## GdCuO2 (P63/mmc)
r2SCAN results
maximum local spin moment: 6.916 μB

## hexagonal N2TaY (P6_3/mmc, #194)
PET-OMat-S (machine-learned potential) results
Hill-averaged shear modulus GH: 159.5 GPa
modulus of elasticity (Hill average): 390.5 GPa
C11: 435.4 GPa
C12: 132.7 GPa
C13: 129.4 GPa
C33: 468.4 GPa

## tetragonal GaLi2ScTe4 (I-4, #82)
PBEsol results
remark: without LO-TO splitting
highest phonon wavenumber at q = 0 (without LO–TO splitting): 308 1/cm

## cubic Se8SiV4 (F-43m, #216)
PBEsol results
average volume per atom: 19.0 Å³ per atom

## trigonal CaNi4O6S2 (P-3m1, #164)
HSE03 results
net spin moment: 0.15 μ_B/atom

## tetragonal magnesium tin nitride (I4_1/amd, #141)
PET-OMat-S (machine-learned potential) results
C44: 148.1 GPa
Poisson's ratio νH in the Hill approximation: 0.195
aggregate compressional wave velocity VP: 6.910 km s⁻¹
transverse sound velocity vt of the polycrystalline aggregate: 4.253 km s⁻¹
Debye temperature from elastic constants: 618.6 K

## trigonal C2Hf3Si2Ti (P3m1, #156)
r2SCAN results
calculated band gap: 0.00 eV

## orthorhombic Hf3Ir4Ti (Imm2, #44), under biaxial strain of -1% in the (100) plane
PBEsol results
electronic DOS in a window of about ±0.2 eV centered on the Fermi energy: 0.708 states/eV per atom
ΔE vs. the undeformed cell: 4.467 meV/atom
average in-plane normal stress (+ tensile, − compressive): -4.139 GPa